DFT results

1. copper aluminum ditelluride (I-42d), Fe-on-Cu substitution, 1 out of 8: vdW-DF2 net spin moment of the cell 3.001 μB, largest spin moment on one atom 2.565 μB
2. Ca2CuO3 (Immm), Te substituting for Cu, 1 in 5: HISS density of states within about 0.4 eV of the Fermi level 0.074 states/eV per atom
3. MgMo2O5 (Cmcm), S-on-O substitution (next to 1 Mg and 3 Mo), 1 out of 30: DFT (r2SCAN) mean distance from the doped site to its 4 nearest neighbours 2.502 Å
4. La2Pd6Sn (P-3): hybrid DFT (HSE06) (remark: doubtful: the average over energy may be far from the value at the Fermi level itself, and can even change the other way) density of states within about 0.4 eV of the Fermi level 0.457 states/eV per atom
5. D03 Fe3Ge, Ga-on-Fe substitution (next to 8 Fe), 1 out of 24: PET-OMat-S (machine-learned potential) substitution energy 0.5 eV
6. HfPt4S4Se6 (C2/m): vdW-DF-C09 calculated widest gap near the Fermi level 0.246 eV, calculated gap between filled and empty levels 0.246 eV
7. La2CoMnO6 (R-3), Al substituting for Mn, 1 in 4: DFT (r2SCAN) lattice constant a 5.513 Å, lattice constant c 13.22 Å, mean distance from the doped site to its 6 nearest neighbours 1.908 Å, change in volume per atom -0.040 %
8. CuPtZn3(001) surface (C2/c), 6.5 Å thick: AM05 (remark: doubtful: it includes the strain energy of another functional's geometry) surface energy 1.5 J/m²
9. AsGaIn2P2(010) surface (Cm), 4.1 Å thick: DFT (LDA) ionization potential 5.4 eV
10. Cu2V2O7 (Fdd2), (010) surface, 10.2 Å film: HISS (remark: not the ground state; doubtful: it includes the strain energy of another functional's geometry) surface energy 0.5 J/m²
11. CoGa3Zr2(10-10) surface (P63/mmc), 13.5 Å thick: hybrid DFT (HSE06) density of states within about 0.2 eV of the Fermi level 0.572 states/eV per atom
12. Ga4SeTe5 (P1): DFT (r2SCAN) formation energy -0.4 eV per atom
13. C2N5Nb6Ta (P-6m2), O-on-N substitution (site 1 of 3), with 6.67% oxygen: DFT-PBEsol density of states within about 0.4 eV of the Fermi level 0.335 states/eV per atom
14. HfPt2S3Se3 (P3m1), neutral Se monovacancy (site 1 of 3), 36-site supercell, all Δμ = 0 relative to the elemental phases: r²SCAN-L (remark: doubtful: it includes the strain energy of another functional's geometry) formation energy 1.8 eV
15. CaO4Ru (I41/amd): optB88-vdW largest spin moment on one atom 0.964 μB
16. Co2Fe (P-3m1): DFT (r2SCAN) net magnetic moment 2.2 μB per atom
17. PdSnY (P31m), neutral Sn on the Pd site (next to 3 Sn and 6 Y), 27-site supercell, all Δμ = 0 relative to the elemental phases: GAM (remark: doubtful: it relaxed to a cell whose proportions differ from the given one's by over 8%) formation energy 1.5 eV
18. CdHgTe2 (Pm), neutral Hg vacancy (site 2 of 3), 24-atom cell, from the pure elements: MS0 (remark: doubtful: it includes the strain energy of another functional's geometry) formation energy 2.0 eV
19. InPd7Sb2(100) surface (I4/mmm), 8.0 Å thick: SOGGA density of states within about 0.2 eV of the Fermi level 0.465 states/eV per atom
20. Al2GaIn3N6 (C2), Cd-on-Al substitution, 1 out of 8: DFT-PBEsol substitution energy 5.2 eV
21. alpha-tellurium dioxide, Ag-on-Te substitution, 1 out of 16: DFT-PBEsol substitution energy 4.3 eV
22. Al2Cr(001) surface (I41/amd), 5.8 Å thick: DFT (LDA) (remark: doubtful: it includes the strain energy of another functional's geometry) surface energy 1.9 J/m²
23. Fe3Ga2 (R-3m), (11-20) surface, 6.1 Å film: DFT-PBEsol net magnetic moment 1.4 μB per atom
24. Hf4N5Ti(110) surface (I4/m), 10.0 Å thick: hybrid DFT (HSE06) density of states within about 0.2 eV of the Fermi level 0.299 states/eV per atom
25. Ca2O5W(001) surface (C2), 10.7 Å thick: HSEsol ionization potential 6.4 eV
26. Ag9SrZn3 (C2/m), neutral Zn monovacancy (10-fold site), 26-site supercell, all Δμ = 0 relative to the elemental phases: DFT (r2SCAN) formation energy 1.0 eV
27. Fe3MnPt (Fmm2): MVS (remark: doubtful: the cells may differ in a second way, such as a distortion that only some of them made, so their differences needn't come from the stated change) density of states within about 0.4 eV of the Fermi level 0.488 states/eV per atom, spin polarisation near the Fermi level -46.21 %, largest spin moment on one atom 3.522 μB
28. palladium sulfide(11-20) surface (P63/mmc), 10.8 Å thick: DFT (r2SCAN) (remark: doubtful: it includes the strain energy of another functional's geometry) surface energy 0.6 J/m²
29. Ag2GeS2Te (Imm2), (100) surface, 4.1 Å film: hybrid DFT (HSE06) calculated band gap 2.4 eV
30. FrI2K (R-3m): DFT (r2SCAN) formation energy -1.8 eV per atom
31. CCoLa2Mg (P4/mmm), neutral Co monovacancy, 30 atoms/cell: DFT-PBEsol density of states within about 0.4 eV of the Fermi level 0.748 states/eV per atom
32. Au2Ga4Sc3(001) surface (C2/m), 7.3 Å thick: hybrid DFT (HSE06) density of states within about 0.2 eV of the Fermi level 0.422 states/eV per atom